Calculated properties

Within HSE06 (partly with r2SCAN force constants) + T-matrix and Boltzmann transport, Se on O's site in monoclinic HfO2 (P21/c) (threefold O site, neutral, Se relaxed off the site, 1e20 defects/cm³, averaged over directions) (remark: the same calculation in r2SCAN missed its lab check; the host's anharmonic force constants fit less well than usual) is found to have a phonon thermal conductivity at 200 K of 15.0 W/m·K, a phonon thermal conductivity at 400 K of 8.04 W/m·K and a phonon thermal conductivity at 600 K of 5.70 W/m·K.
Cl at a subsurface interstitial site of Al-terminated NiAl(100) (1.5 × 10¹⁴ Cl atoms/cm², most stable position in the 2.15–4.3 Å depth range) was studied in rev-vdW-DF2 (remark: a host atom moved far off its site; metastable, as a structure with a displaced host atom lies over 1 eV lower), where its lowest of the three Cl normal-mode frequencies in a rigid host equals 171 cm⁻¹, its middle of three vibrational eigenfrequencies with only the Cl atom free to move equals 261 cm⁻¹ and its ν_max(Cl) (highest of 3 modes, fixed host) equals 315 cm⁻¹.
Within r2SCAN on r2SCAN+rVV10 geometries, an O atom (bonded to H and C, and to Pt of the surface) of intact adsorbed iPrOH on bare Pt(111) (coverage 0.94 per nm²) is found to have a Bader atomic charge q(O) in the electronic ground state of -1.12 e, a Bader charge on core-ionised O, counting the hole's positive charge of -0.81 e and a gain in QTAIM electron population of the adsorbate due to the core hole (exaggerates the charge transfer) of 0.38.
Within rev-vdW-DF2//r2SCAN+rVV10, the reaction Ga (adatom) + In (top layer) → Ga (top layer) + In (adatom) (incorporation of an adatom) on clean InAs(110) surface (1.57 nm² supercell) (remark: not checked against measurements) is found to have an incorporation energy E_inc, negative for favourable incorporation of -0.40 eV.
Within r2SCAN+rVV10//rev-vdW-DF2, CH3OH* → CH2OH* + H* on Ru(0001) precovered with 5.9 CO/nm² (supercell area of 1.02 nm²) (remark: the same calculation in rev-vdW-DF2 missed its lab check on clean surfaces' barriers) is found to have an activation barrier relative to the adsorbed reactant of 0.79 eV, a reverse reaction barrier with respect to separately adsorbed products of 0.96 eV and a ΔE_TS relative to the clean surface (gas-phase reference for both) of -0.15 eV.
The complex formed by a C substitutional on N and a missing Al atom in aluminium nitride (AlN) (spin-polarized, total moment 1 μB at charge state +3 and 0 μB at charge state +2) was studied in DD-r2SCAN + one-dimensional multiphonon theory with HSE06 coupling (remark: it has rearranged away from the named sites; the same atoms are lower as another defect; an unsure charge correction; the carrier changes its orbital on the way; from an extrapolated curve; the repulsion is overstated; such values missed their lab check badly, and real capture can be far faster), where its direct NMP hole capture cross section, 300 K, charge state +2 equals 3e-21 cm².
C2H5* on I-precovered Ir(111), 4.8 I nm⁻² (supercell area of 1.03 nm²) was studied in optB88-vdW//rev-vdW-DF2 (remark: the same calculation in rev-vdW-DF2 missed its lab check on clean surfaces), where its ΔE_form (ref. CH4(g) and H2(g)) equals 1.19 eV and its change in adsorption energy relative to the clean surface (positive = weaker binding) equals 0.44 eV.
Within PBEsol ΔSCF on r2SCAN+rVV10 geometries, a surface Ge atom (bonded to 3 O of the adsorbate; 2.4 Å above the adsorbate-free surface's top heavy atom) beside reacted RuO4 (split into GeHO3Ru (with GeH from the slab, on Ge) and O (on Ge)) on Ge(100)-(2×1) with the dangling bond of every dimer atom saturated by one H (adsorbed at a surface density of 0.78 × 10¹⁴ per cm²) (remark: its lab check passed, but had no case like this; a 3p hole stands in for the 3d one; other products may be lower) is found to have a Ge 3d5/2 BE (vs. E_vac of the adsorbate-free surface, one-point calibration to experiment) of 34.52 eV and a ΔE_B(Ge 3d5/2) relative to the substrate line of 0.82 eV.
Within HSE06-D3(BJ)//r2SCAN+rVV10 with a ωB97M-V cluster correction, the etch step (*Ge)(*Si)SiF2 + H(g) → (*Ge)SiHF2 + *Si• (H• breaking the Si-Si back bond; once the site has reacted with 1 F2) on F-terminated Si0.5Ge0.5(100)-(2×1) with one F per dimer atom (at a site with one Si that starts bonded to F at 1.59, F at 1.59, Si at 2.34 and Ge at 2.38 Å, whose 2.34 Å bond breaks, 1.22 nm² cell) (remark: not checked against measurements; one random arrangement of the alloy) is found to have an energy change on forming the product from the separated reactants of -1.35 eV.
An O atom (bonded to 4 In at 2.08 to 2.43 Å) in amorphous In2O3 (defect-free, quenched sample 6) was studied in r2SCAN with semicore states (remark: such values missed their lab check; a learned potential made the glass), where its electric quadrupole coupling constant C_Q of the O-17 nucleus equals 3.42 MHz.
An interstitial F atom in IGZO (ZnInGaO4) (R3m) (ordered host, 1×10²⁰ defects per cm³ in charge state -1, excluding free-carrier scattering) was studied in r2SCAN + T-matrix and Boltzmann transport (remark: this method missed its lab check on dopants that give free carriers; the defect's scattering is probably a little low; the real, disordered material conducts heat much less well), where its mean phonon relaxation rate due to defect scattering at 1.5 THz equals 3.0 ns⁻¹ and its mean phonon relaxation rate due to defect scattering at 2 THz equals 17 ns⁻¹.
Within DLPNO-CCSD(T)/CBS//B3LYP-D4 plus ωB97M-V/SMD solvation, Si–N bond cleavage by aqueous HF2⁻ in the silicon nitride cluster model Si(NH2)3-NH2 (microsolvated by 2 extra waters, 1 mol/L etchant, associative route) (remark: this method missed its lab check) is found to have a relative Gibbs energy of the pre-reactive complex (25 °C, separated reactants as zero) of 32.0 kJ mol⁻¹, a Gibbs free energy of the first transition state (Si-F bond formation) relative to the separated reactants at 25 °C of 48.3 kJ mol⁻¹, a relative Gibbs energy of intermediate 1 (adduct, 25 °C, separated reactants = 0) of -20.7 kJ mol⁻¹, a relative Gibbs energy of the adduct INT2 (25 °C, separated reactants as zero) of -20.0 kJ mol⁻¹, a Gibbs free energy change ΔG on going from the separated reactants to the second TS (Si–N scission) at 25 °C of 8.7 kJ mol⁻¹ and a free energy of the product complex with respect to the isolated reactants at 25 °C of -60.4 kJ mol⁻¹.